Computed values

## ferroelectric orthorhombic HfO$_{2}$, Zr$_\text{Hf}$–La$_\text{Hf}$ center, charge 0, spin 1/2, about C1 symmetry, nucleus: Hf with 7 O at 2.01 to 2.32 Å, 2.09 Å from the atom with the most spin
HSE results
remark: a lower, rearranged state exists; the electron may be partly the host's own; the isotropic part lacks core polarization
hafnium-177 hyperfine interaction tensor eigenvalue closest to zero: -22.7 MHz
¹⁷⁷Hf A-tensor eigenvalue of intermediate magnitude: -24.0 MHz
¹⁷⁷Hf principal hyperfine coupling constant (largest in magnitude): -26.5 MHz

## HfZrO4 (space group Pc), Al on Zr's site next to Y on Zr's site, polar orthorhombic phase, Hf and Zr in alternate (001) planes, charge -1, spin 1/2, about C1 symmetry, nucleus: Hf with 7 O at 2.03 to 2.30 Å, 2.3 Å from the atom with the most spin
HSE results
remark: this charge is never the stable one; the isotropic part lacks core polarization
hafnium-177 hyperfine interaction tensor eigenvalue closest to zero: -9.52 MHz
¹⁷⁷Hf A-tensor eigenvalue of intermediate magnitude: -9.60 MHz
¹⁷⁷Hf principal hyperfine coupling constant (largest in magnitude): -10.3 MHz